crystal & symmetry & theory & result \\
\hline
InScSi$_{2}$O$_{7}$ & C2, monoclinic & MACE-MPA-0 (machine-learned potential) & Hill-averaged shear modulus G$_{H}$ 64.73 GPa; isotropic Young's modulus in the Voigt–Reuss–Hill (VRH) scheme 169.8 GPa \\
Sb$_{2}$S$_{2}$BrI & Pmn2$_{1}$, orthorhombic & PBE+D3(BJ) & Hill-averaged shear modulus G$_{H}$ 13.14 GPa; isotropic Young's modulus in the Voigt–Reuss–Hill (VRH) scheme 33.03 GPa; Poisson's ratio (Hill) 0.257 \\
Zn$_{3}$Cd$_{2}$S$_{3}$Se$_{2}$ & R3m, rhombohedral & Stillinger-Weber (force field) & Hill-averaged shear modulus G$_{H}$ 35.46 GPa; isotropic Young's modulus in the Voigt–Reuss–Hill (VRH) scheme 91.64 GPa; C11 121.0 GPa; C12 49.65 GPa; C13 46.97 GPa; C33 132.0 GPa \\
CoAgAl2 & P4/mmm & MACE-MPA-0 (machine-learned potential) & Hill-averaged shear modulus G$_{H}$ 52.48 GPa; isotropic Young's modulus in the Voigt–Reuss–Hill (VRH) scheme 140.0 GPa; C11 216.8 GPa; C12 96.45 GPa; C13 122.7 GPa; C33 155.1 GPa \\
Sr$_{2}$BaNa$_{3}$P$_{3}$ & Amm2, orthorhombic & MACE-MPA-0 (machine-learned potential) & Hill-averaged shear modulus G$_{H}$ 25.79 GPa; isotropic Young's modulus in the Voigt–Reuss–Hill (VRH) scheme 63.67 GPa; ω$_{max}$(Γ) of the simulation cell 230.4 cm^-1; energy of mixing ΔE$_{mix}$ (reference states: NaSrP and NaBaP, both in space group P$\bar{6}$2m) 2.527 meV/atom; Poisson's ratio (Hill) 0.234; polycrystalline P-wave velocity 4.752 km s⁻¹ \\
In$_{4}$ZnMgO$_{8}$ & F$\bar{4}$3m, cubic & r2SCAN & Hill-averaged shear modulus G$_{H}$ 64.56 GPa; isotropic Young's modulus in the Voigt–Reuss–Hill (VRH) scheme 169.7 GPa; energy of mixing ΔE$_{mix}$ (reference states: MgIn$_{2}$O$_{4}$ and ZnIn$_{2}$O$_{4}$, both in space group Fd$\bar{3}$m) -0.912 meV/atom; Poisson's ratio (Hill) 0.314; polycrystalline P-wave velocity 6.149 km s⁻¹; polycrystalline transverse sound velocity 3.200 km s⁻¹ \\
AlIn$_{4}$P$_{3}$SbAs & Pm, monoclinic & PET-MAD-S 1.6 (machine-learned potential) & Hill-averaged shear modulus G$_{H}$ 28.26 GPa; isotropic Young's modulus in the Voigt–Reuss–Hill (VRH) scheme 73.26 GPa; ω$_{max}$(Γ) of the simulation cell 371.4 cm^-1; energy of mixing ΔE$_{mix}$ (reference states: In$_{4}$AlP$_{3}$As$_{2}$ and In$_{4}$AlP$_{3}$Sb$_{2}$, both in space group R3m) 4.757 meV/atom; Poisson's ratio (Hill) 0.296; empirical Vickers hardness estimate 4.268 GPa \\
ordered Cd$_{0.8}$Hg$_{0.2}$S & R3m, rhombohedral & PET-OMat-S+D3(BJ) (machine-learned potential) & Hill-averaged shear modulus G$_{H}$ 16.53 GPa; isotropic Young's modulus in the Voigt–Reuss–Hill (VRH) scheme 45.27 GPa; C11 85.65 GPa; C12 46.26 GPa; C13 41.03 GPa; C33 91.09 GPa \\
V$_{3}$TiO$_{8}$ & P2/m, monoclinic & MACE-MPA-0 (machine-learned potential) & Hill-averaged shear modulus G$_{H}$ 83.05 GPa; isotropic Young's modulus in the Voigt–Reuss–Hill (VRH) scheme 219.8 GPa; Poisson's ratio (Hill) 0.323 \\
ZrHf$_{5}$Sc$_{2}$N$_{2}$ & Amm2, orthorhombic & PET-OMat-S (machine-learned potential) & Hill-averaged shear modulus G$_{H}$ 63.49 GPa; isotropic Young's modulus in the Voigt–Reuss–Hill (VRH) scheme 159.6 GPa; ω$_{max}$(Γ) of the simulation cell 573.3 cm^-1; energy of mixing ΔE$_{mix}$ (reference states: ScZr$_{3}$N and ScHf$_{3}$N, both in space group Cmcm) -5.819 meV/atom; Poisson's ratio (Hill) 0.257; polycrystalline P-wave velocity 4.448 km s⁻¹ \\
zincblende Si$_{0.5}$Ge$_{0.5}$ & - & GFN1-xTB (tight binding) & Hill-averaged shear modulus G$_{H}$ 39.29 GPa; isotropic Young's modulus in the Voigt–Reuss–Hill (VRH) scheme 100.6 GPa; mixing enthalpy (reference states: Si and Ge, both in space group Fd$\bar{3}$m) -50.24 meV/atom; Poisson's ratio (Hill) 0.281; polycrystalline P-wave velocity 5.970 km s⁻¹; polycrystalline transverse sound velocity 3.297 km s⁻¹ \\
La$_{2}$SbBi & R$\bar{3}$m, rhombohedral & PET-OMat-S (machine-learned potential) & Hill-averaged shear modulus G$_{H}$ 24.35 GPa; isotropic Young's modulus in the Voigt–Reuss–Hill (VRH) scheme 62.40 GPa; C11 78.56 GPa; C12 26.26 GPa; C13 38.01 GPa; C33 66.60 GPa \\